DFT results

We ran PET-OMat-S (machine-learned potential) on RuPtGeSi (space group No. 4) and found that its bulk modulus is 104 GPa.

When Ge3C (space group P63mc) is calculated with GFN1-xTB (tight binding), the bulk modulus is 95 GPa.

When TaMo3S6Se2 (space group Imm2) is calculated with r²SCAN+D3(BJ) (remark: doubtful), the density of states within about 0.4 eV of the Fermi level is 0.225 states/eV per atom.

When ordered Hf0.4Zr0.6O2 (space group No. 166) (at 2 GPa) is calculated with SevenNet-0 (machine-learned potential), the volume is 11.1 Å³ per atom.